Calculated properties

With RPBE, we obtain for HfTi2Co3Ge2Si in Pm, #6 (remark: doubtful: it includes the strain energy of another functional's geometry) a ΔH_mix relative to Ti3Co3Ge2Si (P3) and Hf3Co3Ge2Si (P3) of 0.571 meV per atom.